Computed values

When the reaction Si2H6(g) → SiH3* + SiH3* (dissociative adsorption; SiH3 goes to the In adatom and SiH3 to the In rest atom) at an adatom and the nearest rest atom (bare In and bare In) on bare InN(0001)-2×2 surface with In adatoms (1.30 nm² cell) is calculated with transition-state theory on HSE06-D3(BJ)//r2SCAN+rVV10 (remark: r2SCAN+rVV10 missed its lab check on barriers; a lower path may exist; its electronic state is in doubt), the base-10 logarithm of the per-site rate (s⁻¹, per free site) of barrier crossing from the gas at 1 Torr and 400 °C is 0.3, the base-10 logarithm of the per-site rate (s⁻¹, per free site) of barrier crossing from the gas at 1 Torr and 550 °C is 0.8 and the base-10 logarithm of the per-site rate (s⁻¹, per free site) of barrier crossing from the gas at 1 Torr and 700 °C is 1.1. We ran transition-state theory on ωB97M-V//r2SCAN+rVV10 on the reaction O-SiHMe(OEt)* + O3 → O-SiH(OEt)(OOOMe)* (oxidant's insertion; following O-H* + SiHMe(OEt)2 → O-SiHMe(OEt)* + EtOH; the grafted Si is bonded to one O of the surface) on α-cristobalite SiO2(101) with 4.9 Q3 silanols (single Si-OH) per nm² (1.63 nm² cell) (remark: not checked against measurements; a lower path may exist; one determinant describes ozone poorly) and found that its base-10 logarithm of the per-site rate (s⁻¹, per free site) of barrier crossing from the gas at 1 Torr and 100 °C is -12.0, its base-10 logarithm of the per-site rate (s⁻¹, per free site) of barrier crossing from the gas at 1 Torr and 200 °C is -9.1, its base-10 logarithm of the per-site rate (s⁻¹, per free site) of barrier crossing from the gas at 1 Torr and 300 °C is -7.2, its base-10 logarithm of the per-site rate (s⁻¹, per free site) of barrier crossing from the gas at 1 Torr and 400 °C is -5.8, its log10 of the rate coefficient in s⁻¹ for crossing the barrier out of the adsorbed state at 100 °C is -5.0 and its log10 of the rate coefficient in s⁻¹ for crossing the barrier out of the adsorbed state at 200 °C is -1.6. We ran transition-state theory on rev-vdW-DF2//r2SCAN+rVV10 on the etch step F2(g) → F (on a further Ge) + F (on a further Si), with the surface's Ge-Si parted (the first reaction of F2 near the Si-Ge back bond of (*Ge)SiF3; once the site has reacted with 2 F2) on Si0.5Ge0.5(100)-(2×1), with one F on each dimer atom (near the site: one Ge atom starts bonded to Si at 2.36, Ge at 2.43, Ge at 2.44, Ge at 2.45 Å, 1.22 nm² cell) (remark: r2SCAN+rVV10 missed its lab check on barriers; another bond may react more easily; one random arrangement of the alloy; the saddle may be that of another motion) and found that its log10 of the rate per empty site in s⁻¹ for gas-phase reactant at 1 Torr crossing the barrier at 25 °C is 2.9, its log10 of the rate per empty site in s⁻¹ for gas-phase reactant at 1 Torr crossing the barrier at 250 °C is 3.1 and its log10 of the rate per empty site in s⁻¹ for gas-phase reactant at 1 Torr crossing the barrier at 600 °C is 3.3. When the ligand transfer F* + GeCl4 → Cl* + GeFCl3, which hands Cl to the added Al atom (originally bonded to 5 F) on α-AlF3(01-12) with one added AlF3 unit (1.92 nm² cell) is calculated with transition-state theory on RPBE//r2SCAN+rVV10 (remark: r2SCAN+rVV10 missed its lab check on barriers; a higher saddle may lie on the way; a lower path may exist; the barrier may be largely the molecule's release from another site), the log10 of the rate per empty site in s⁻¹ for gas-phase reactant at 1 Torr crossing the barrier at 150 °C is -12.8, the log10 of the rate per empty site in s⁻¹ for gas-phase reactant at 1 Torr crossing the barrier at 250 °C is -10.0 and the log10 of the rate per empty site in s⁻¹ for gas-phase reactant at 1 Torr crossing the barrier at 350 °C is -8.0. When the reaction Sb(CH3)3(g) → Sb(CH3)2* + CH3* (dissociative adsorption) at two atoms of one trimer (bare As and bare As) on clean GaAs (111)B substrate with the (2×2) surface structure (1.66 nm² cell) is calculated with transition-state theory on HSE06-D3(BJ)//r2SCAN+rVV10 (remark: r2SCAN+rVV10 missed its lab check on barriers; a lower path may exist), the base-10 logarithm of the per-site rate (s⁻¹, per free site) of barrier crossing from the gas at 1 Torr and 400 °C is -11.7, the base-10 logarithm of the per-site rate (s⁻¹, per free site) of barrier crossing from the gas at 1 Torr and 550 °C is -9.1, the base-10 logarithm of the per-site rate (s⁻¹, per free site) of barrier crossing from the gas at 1 Torr and 700 °C is -7.2, the log10 of the rate coefficient in s⁻¹ for crossing the barrier out of the adsorbed state at 400 °C is -5.9, the log10 of the rate coefficient in s⁻¹ for crossing the barrier out of the adsorbed state at 550 °C is -2.2 and the log10 of the rate coefficient in s⁻¹ for crossing the barrier out of the adsorbed state at 700 °C is 0.3. When the reaction NH3(g) + C2H5* → NH2* + C2H6(g) (exchange with a surface group; the molecule's H atom bonds to the surface group's C atom, and the rest of the molecule stays on the surface) at a surface Ga atom on otherwise uncovered (11-20) surface of GaN (a neighbouring N bears H, 1.14 nm² cell) is calculated with transition-state theory on rev-vdW-DF2//r2SCAN+rVV10 (remark: not checked against measurements; the barrier may be largely the molecule's release from another site; the products lie above the transition state), the base-10 logarithm of the per-site rate (s⁻¹, per free site) of barrier crossing from the gas at 1 Torr and 700 °C is 1.6, the base-10 logarithm of the per-site rate (s⁻¹, per free site) of barrier crossing from the gas at 1 Torr and 900 °C is 1.8 and the base-10 logarithm of the per-site rate (s⁻¹, per free site) of barrier crossing from the gas at 1 Torr and 1100 °C is 2.0. When the reaction Al(CH3)3(g) → Al(CH3)2* + CH3* (dissociative adsorption) at the two atoms of one dimer (bare As and bare As) on clean β2(2×4) reconstruction of InAs(001) (the dimer is a top one, 2.96 nm² cell) is calculated with transition-state theory on r2SCAN+rVV10 (remark: this method missed its lab check on barriers), the base-10 logarithm of the per-site rate (s⁻¹, per free site) of barrier crossing from the gas at 1 Torr and 400 °C is -3.4, the base-10 logarithm of the per-site rate (s⁻¹, per free site) of barrier crossing from the gas at 1 Torr and 550 °C is -2.7, the base-10 logarithm of the per-site rate (s⁻¹, per free site) of barrier crossing from the gas at 1 Torr and 700 °C is -2.2, the log10 of the rate coefficient in s⁻¹ for crossing the barrier out of the adsorbed state at 400 °C is 2.3, the log10 of the rate coefficient in s⁻¹ for crossing the barrier out of the adsorbed state at 550 °C is 4.3 and the log10 of the rate coefficient in s⁻¹ for crossing the barrier out of the adsorbed state at 700 °C is 5.6. We ran transition-state theory on HSE06-D3(BJ)//r2SCAN+rVV10 with a ωB97M-V cluster correction on the etch step (*Ge)2(*GeH)Ge(SH) + HF(g) → (*Ge)2GeF(SH) + *GeH2 (HF breaking the Ge-Ge dimer bond) on SH/H-terminated Ge(100)-(2×1), one SH and one H per dimer, with the SH groups all on one side of the row (at a site where one Ge atom starts bonded to S at 2.26, Ge at 2.45, Ge at 2.46, Ge at 2.50 Å, 1.28 nm² cell) (remark: r2SCAN+rVV10 missed its lab check on barriers) and found that its log10 of the rate per empty site in s⁻¹ for gas-phase reactant at 1 Torr crossing the barrier at 25 °C is -17.8, its log10 of the rate per empty site in s⁻¹ for gas-phase reactant at 1 Torr crossing the barrier at 250 °C is -8.8, its log10 of the rate per empty site in s⁻¹ for gas-phase reactant at 1 Torr crossing the barrier at 600 °C is -3.9, its log10 of the unimolecular rate constant in s⁻¹ at 25 °C, adsorbed state to transition state is -14.2, its log10 of the unimolecular rate constant in s⁻¹ at 250 °C, adsorbed state to transition state is -2.6 and its log10 of the unimolecular rate constant in s⁻¹ at 600 °C, adsorbed state to transition state is 3.6. When the ligand transfer F* + SOCl2 → Cl* + SOFCl, which hands Cl to a top Zn atom (originally bonded to 5 F) on ZnF2(110) (1.65 nm² cell) is calculated with transition-state theory on rev-vdW-DF2//r2SCAN+rVV10 (remark: r2SCAN+rVV10 missed its lab check on barriers; a lower path may exist; the products lie above the transition state), the log10 of the rate per empty site in s⁻¹ for gas-phase reactant at 1 Torr crossing the barrier at 150 °C is 2.2, the log10 of the rate per empty site in s⁻¹ for gas-phase reactant at 1 Torr crossing the barrier at 250 °C is 1.9, the log10 of the rate per empty site in s⁻¹ for gas-phase reactant at 1 Torr crossing the barrier at 350 °C is 1.8, the log10 of the unimolecular rate constant in s⁻¹ at 150 °C, adsorbed state to transition state is 4.6, the log10 of the unimolecular rate constant in s⁻¹ at 250 °C, adsorbed state to transition state is 6.2 and the log10 of the unimolecular rate constant in s⁻¹ at 350 °C, adsorbed state to transition state is 7.3. When the ligand transfer F* + AlCl(CH3)2 → CH3* + AlFCl(CH3), which hands CH3 to a top Zr atom (originally bonded to 6 F) on ZrF4(-111) in the β phase (1.80 nm² cell) is calculated with transition-state theory on rev-vdW-DF2//r2SCAN+rVV10 (remark: r2SCAN+rVV10 missed its lab check on barriers; a higher saddle may lie on the way; a lower path may exist; the barrier may be largely the molecule's release from another site; the products lie above the transition state), the log10 of the rate per empty site in s⁻¹ for gas-phase reactant at 1 Torr crossing the barrier at 150 °C is 2.9, the log10 of the rate per empty site in s⁻¹ for gas-phase reactant at 1 Torr crossing the barrier at 250 °C is 2.1, the log10 of the rate per empty site in s⁻¹ for gas-phase reactant at 1 Torr crossing the barrier at 350 °C is 1.5, the log10 of the unimolecular rate constant in s⁻¹ at 150 °C, adsorbed state to transition state is 4.6, the log10 of the unimolecular rate constant in s⁻¹ at 250 °C, adsorbed state to transition state is 5.9 and the log10 of the unimolecular rate constant in s⁻¹ at 350 °C, adsorbed state to transition state is 6.8. When the reaction SbH3(g) → SbH2* + H* (dissociative adsorption; SbH2 goes to the Ge atom and H to the Sn atom) at neighbouring atoms of two dimers in one row (bare Ge and bare Sn) on clean Ge(001)-(2×1) surface (2.56 nm² cell) is calculated with transition-state theory on rev-vdW-DF2//r2SCAN+rVV10 (remark: r2SCAN+rVV10 missed its lab check on barriers; a barrierless path may exist), the base-10 logarithm of the per-site rate (s⁻¹, per free site) of barrier crossing from the gas at 1 Torr and 300 °C is 3.2, the base-10 logarithm of the per-site rate (s⁻¹, per free site) of barrier crossing from the gas at 1 Torr and 400 °C is 3.0, the base-10 logarithm of the per-site rate (s⁻¹, per free site) of barrier crossing from the gas at 1 Torr and 500 °C is 2.9, the log10 of the rate coefficient in s⁻¹ for crossing the barrier out of the adsorbed state at 300 °C is 8.6, the log10 of the rate coefficient in s⁻¹ for crossing the barrier out of the adsorbed state at 400 °C is 9.1 and the log10 of the rate coefficient in s⁻¹ for crossing the barrier out of the adsorbed state at 500 °C is 9.5. We ran transition-state theory on HSE06-D3(BJ)//r2SCAN+rVV10 on the reaction Si-N-H* + WF6 → Si-N-WF5* + HF (next cycle's ligand exchange; following N-H* + SiCl4 → N-SiCl3* + HCl and then N-SiCl3* + NH3 → N-SiCl2(NH2)* + HCl and then N-SiCl2(NH2)* + NH3 → N-SiCl(NH2)2* + HCl and then N-SiCl(NH2)2* + NH3 → N-Si(NH2)3* + HCl; the grafted Si is bonded to one NH of the surface) on (0001) surface of β-Si3N4 covered with NH2 (6.0 nm⁻²) and NH (6.0 nm⁻²) (1.50 nm² cell) (remark: r2SCAN+rVV10 missed its lab check on barriers) and found that its log10 reaction rate (s⁻¹ per free site, from the gas, 1 Torr, 100 °C) is -1.2, its log10 reaction rate (s⁻¹ per free site, from the gas, 1 Torr, 200 °C) is -1.1, its log10 reaction rate (s⁻¹ per free site, from the gas, 1 Torr, 300 °C) is -0.9, its log10 reaction rate (s⁻¹ per free site, from the gas, 1 Torr, 400 °C) is -0.9, its common logarithm of the rate coefficient in s⁻¹ for reaction from the adsorbed state at T = 100 °C is -0.2 and its common logarithm of the rate coefficient in s⁻¹ for reaction from the adsorbed state at T = 200 °C is 2.6. When the reaction SiHCl3(g) → SiHCl2* + Cl* (dissociative adsorption; SiHCl2 goes to the Ge atom and Cl to the Ga atom) at the two atoms of one dimer (bare Ge and bare Ga) on otherwise H-terminated Ge(001)-(2×1) (2.56 nm² cell) is calculated with transition-state theory on r2SCAN+rVV10 (remark: this method missed its lab check on barriers), the base-10 logarithm of the per-site rate (s⁻¹, per free site) of barrier crossing from the gas at 1 Torr and 300 °C is -0.6, the base-10 logarithm of the per-site rate (s⁻¹, per free site) of barrier crossing from the gas at 1 Torr and 400 °C is -0.3, the base-10 logarithm of the per-site rate (s⁻¹, per free site) of barrier crossing from the gas at 1 Torr and 500 °C is -0.1, the log10 of the rate coefficient in s⁻¹ for crossing the barrier out of the adsorbed state at 300 °C is 6.8, the log10 of the rate coefficient in s⁻¹ for crossing the barrier out of the adsorbed state at 400 °C is 7.6 and the log10 of the rate coefficient in s⁻¹ for crossing the barrier out of the adsorbed state at 500 °C is 8.2. When the reaction O-La(iPrCp)2* + H2O → O-La(iPrCp)(OH)* + iPrCpH (co-reactant's ligand exchange; following O-H* + La(iPrCp)3 → O-La(iPrCp)2* + iPrCpH; the grafted La is bonded to one O and two OH of the surface) on hydroxylated hexagonal-phase La2O3 (0001) (OH coverage = 10.0 nm⁻²) (1.20 nm² cell) is calculated with transition-state theory on rev-vdW-DF2//r2SCAN+rVV10 (remark: r2SCAN+rVV10 missed its lab check on barriers; the barrier may be largely the molecule's release from another site; the products lie above the transition state), the base-10 logarithm of the per-site rate (s⁻¹, per free site) of barrier crossing from the gas at 1 Torr and 100 °C is 3.6, the base-10 logarithm of the per-site rate (s⁻¹, per free site) of barrier crossing from the gas at 1 Torr and 200 °C is 3.3, the base-10 logarithm of the per-site rate (s⁻¹, per free site) of barrier crossing from the gas at 1 Torr and 300 °C is 3.2, the base-10 logarithm of the per-site rate (s⁻¹, per free site) of barrier crossing from the gas at 1 Torr and 400 °C is 3.1, the log10 of the rate coefficient in s⁻¹ for crossing the barrier out of the adsorbed state at 100 °C is 5.5 and the log10 of the rate coefficient in s⁻¹ for crossing the barrier out of the adsorbed state at 200 °C is 7.1. We ran transition-state theory on r2SCAN+rVV10 on the reaction O-H* + SiH3Cl → O-SiH3* + HCl (first ligand exchange) on hydroxylated α-Al2O3(0001), with 15.3 bridging OH per nm² (1.37 nm² cell) (remark: this method missed its lab check on barriers) and found that its log10 reaction rate (s⁻¹ per free site, from the gas, 1 Torr, 100 °C) is -2.9, its log10 reaction rate (s⁻¹ per free site, from the gas, 1 Torr, 200 °C) is -2.0, its log10 reaction rate (s⁻¹ per free site, from the gas, 1 Torr, 300 °C) is -1.4, its log10 reaction rate (s⁻¹ per free site, from the gas, 1 Torr, 400 °C) is -1.0, its common logarithm of the rate coefficient in s⁻¹ for reaction from the adsorbed state at T = 100 °C is 2.6 and its common logarithm of the rate coefficient in s⁻¹ for reaction from the adsorbed state at T = 200 °C is 4.5. When the etch step CF3I(g) → CF3 (on 1 S) + I (on 1 Zn) (CF3I breaking its C-I bond) on bare zinc-blende ZnS(110) (1.22 nm² cell) is calculated with transition-state theory on RPBE//r2SCAN+rVV10 (remark: not checked against measurements), the log10 of the rate per empty site in s⁻¹ for gas-phase reactant at 1 Torr crossing the barrier at 25 °C is -32.9, the log10 of the rate per empty site in s⁻¹ for gas-phase reactant at 1 Torr crossing the barrier at 250 °C is -18.1 and the log10 of the rate per empty site in s⁻¹ for gas-phase reactant at 1 Torr crossing the barrier at 600 °C is -10.1. When the reaction O-AlMeCl* + H2O → O-AlCl(OH)* + CH4 (co-reactant's ligand exchange; following O-H* + AlMe2Cl → O-AlMeCl* + CH4; the grafted Al is bonded to one O and one OH of the surface) on monoclinic HfO2(-111) with hydroxyl coverages of 2.3 OH/nm² (terminal) and 2.3 OH/nm² (bridging) (1.31 nm² cell) is calculated with transition-state theory on RPBE//r2SCAN+rVV10 (remark: r2SCAN+rVV10 missed its lab check on barriers; a higher saddle may lie on the way; a lower path may exist; the barrier may be largely the molecule's release from another site), the base-10 logarithm of the per-site rate (s⁻¹, per free site) of barrier crossing from the gas at 1 Torr and 300 °C is -5.5, the base-10 logarithm of the per-site rate (s⁻¹, per free site) of barrier crossing from the gas at 1 Torr and 400 °C is -4.4, the log10 of the rate coefficient in s⁻¹ for crossing the barrier out of the adsorbed state at 100 °C is -6.8, the log10 of the rate coefficient in s⁻¹ for crossing the barrier out of the adsorbed state at 200 °C is -2.6, the log10 of the rate coefficient in s⁻¹ for crossing the barrier out of the adsorbed state at 300 °C is 0.1 and the log10 of the rate coefficient in s⁻¹ for crossing the barrier out of the adsorbed state at 400 °C is 2.0. When the etch step (*Si)Si(OH)3 + HF(g) → *SiH + SiF(OH)3(g) (HF breaking the last Si-Si back bond; once the site has reacted with 2 H2O) on Si(110) with a single hydrogen atom chemisorbed on each first-layer silicon atom (1.25 nm² cell) is calculated with transition-state theory on HSE06-D3(BJ)//r2SCAN+rVV10 (remark: r2SCAN+rVV10 missed its lab check on barriers), the log10 reaction rate (s⁻¹ per free site, from gas, 1 Torr, 25 °C) is -17.9, the log10 reaction rate (s⁻¹ per free site, from gas, 1 Torr, 250 °C) is -9.0, the log10 reaction rate (s⁻¹ per free site, from gas, 1 Torr, 600 °C) is -4.3, the common logarithm of the rate coefficient in s⁻¹ for crossing the barrier from the adsorbed state at 25 °C is -15.1, the common logarithm of the rate coefficient in s⁻¹ for crossing the barrier from the adsorbed state at 250 °C is -3.4 and the common logarithm of the rate coefficient in s⁻¹ for crossing the barrier from the adsorbed state at 600 °C is 2.9. We ran transition-state theory on r2SCAN+rVV10 on the etch step CHF3(g) → CHF2 (on 1 P) + F (on 1 In) (CHF3 breaking its C-F bond) on InP (110) surface, no adsorbates (1.47 nm² cell) (remark: not checked against measurements) and found that its log10 of the rate per empty site in s⁻¹ for gas-phase reactant at 1 Torr crossing the barrier at 25 °C is -13.0, its log10 of the rate per empty site in s⁻¹ for gas-phase reactant at 1 Torr crossing the barrier at 250 °C is -6.7, its log10 of the rate per empty site in s⁻¹ for gas-phase reactant at 1 Torr crossing the barrier at 600 °C is -3.0, its log10 of the unimolecular rate constant in s⁻¹ at 25 °C, adsorbed state to transition state is -8.2, its log10 of the unimolecular rate constant in s⁻¹ at 250 °C, adsorbed state to transition state is 0.3 and its log10 of the unimolecular rate constant in s⁻¹ at 600 °C, adsorbed state to transition state is 4.8. When the reaction NH2(g) + H* → NH3(g) (abstraction by a radical) at a surface N atom on H-covered AlN(000-1) (H on three top atoms in four, 1.00 nm² cell) is calculated with transition-state theory on rev-vdW-DF2//r2SCAN+rVV10 (remark: r2SCAN+rVV10 missed its lab check on barriers; the barrier may be largely the molecule's release from another site), the log10 reaction rate (s⁻¹ per free site, from the gas, 1 Torr, 1100 °C) is 4.5, the log10 reaction rate (s⁻¹ per free site, from the gas, 1 Torr, 1350 °C) is 4.5 and the log10 reaction rate (s⁻¹ per free site, from the gas, 1 Torr, 1600 °C) is 4.5. When the reaction PH3(g) → PH2* + H* (dissociative adsorption; PH2 goes to the Ga atom and H to the P atom) at two bonded surface atoms (bare Ga and bare P) on GaAs(110) clean surface (1.35 nm² cell) is calculated with transition-state theory on r2SCAN+rVV10 (remark: this method missed its lab check on barriers), the base-10 logarithm of the per-site rate (s⁻¹, per free site) of barrier crossing from the gas at 1 Torr and 400 °C is -0.3, the base-10 logarithm of the per-site rate (s⁻¹, per free site) of barrier crossing from the gas at 1 Torr and 550 °C is 0.2, the base-10 logarithm of the per-site rate (s⁻¹, per free site) of barrier crossing from the gas at 1 Torr and 700 °C is 0.6, the log10 of the rate coefficient in s⁻¹ for crossing the barrier out of the adsorbed state at 400 °C is 4.0, the log10 of the rate coefficient in s⁻¹ for crossing the barrier out of the adsorbed state at 550 °C is 5.5 and the log10 of the rate coefficient in s⁻¹ for crossing the barrier out of the adsorbed state at 700 °C is 6.6.